DFT results

hybrid DFT (HSE06) predicts that NiCuSb2 (P-3m1, #164) (+2% biaxial strain in the (11-20) plane) (remark: without LO-TO splitting) has an ω_max(Γ) of 208 cm⁻¹.

DFT (PBEsol) gives In2AlGaS2Te2 (Pm, #6) an isotropic aggregate V_S of 1.906 km s⁻¹, a Debye temperature from elastic constants of 214.4 K and a directional harmonic mean hole mass ⟨1/m_h*⟩⁻¹ of 0.639 mₑ.